Computed values

Q: What does PBEsol on HSE06 geometries give for Cr on B's site in BN in F-43m (charge +1, spin 1, about Td symmetry)?
A: The total spin population on the B atoms is 0.16 electrons, the total spin population on the Cr atoms is 1.84 electrons and the total spin population on the N atoms is 0.01 electrons.

Task: estimate the HSE06 result for a nearest-neighbor B(Si)–Ti(Hf) pair in tetragonal hafnium(IV) silicate in I4₁/amd (q = 0, S = 1/2, approximate Cs symmetry) (remark: a lower, rearranged state exists).
Answer: total spin population on the B atoms 0.00 electrons, total spin population on the Hf atoms -0.01 electrons, total spin population on the O atoms 1.04 electrons, total spin population on the Si atoms 0.00 electrons and total spin population on the Ti atoms -0.03 electrons